Q: What does r2SCAN+rVV10 give for cubic YSe (100) deposited on γ′-Cu3Al (001)?
A: The interfacial work of separation is 1.94 J m-2, the minimum atom–atom distance between film and substrate is 2.55 Å and the work function difference (YSe minus Cu3Al) is -2.17 eV.

Q: What does r2SCAN+rVV10 give for hexagonal Sr (0001) deposited on tetragonal Ba4As2O (001) (remark: this method failed a lab check: work of separation)?
A: The interfacial work of separation is 0.530 J m-2.

Task: estimate the r2SCAN+rVV10 result for rhombohedral NiS (11-20) deposited on fcc Al (110).
Answer: interfacial work of separation 2.25 J m-2, minimum atom–atom distance between film and substrate 2.22 Å and work function difference (NiS minus Al) 1.46 eV

Task: estimate the r2SCAN+rVV10 result for hexagonal Ti5Si3 (10-10) deposited on fcc Cu (110), lattice match 3.
Answer: interfacial work of separation 3.89 J m-2, minimum atom–atom distance between film and substrate 2.29 Å and work function difference (Ti5Si3 minus Cu) -0.504 eV